Formula & Case & Functional & Remark & Result \\
\hline
nitrogen in-diffusion at Mo(111) & 1.9 × 10¹⁴ N atoms/cm², from the preferred adsorption site to the preferred site up to 2.15 Å below the surface & RPBE on rescaled rev-vdW-DF2 geometries & - & overall barrier height excluding zero-point energy 3.09 eV \\
fluorinated (-111) facet of m-HfO$_2$ carrying 18.3 F per square nanometre & ligand transfer F* + AlCl(CH3)2 → Cl* + AlF(CH3)2, which hands Cl to a top Hf atom (originally bonded to 5 F and 3 O; already with 1 Cl in place of as many F), surface area of 1.31 nm² per cell & r2SCAN+rVV10 & this method missed its lab check on barriers; a lower path may exist; the ligand ends on another atom; the starting surface has a lower form; the surface is metastable, as it has a lower form & max_(i<j) (E$_j$ − E$_i$) along the reaction path, including desorption 1.55 eV \\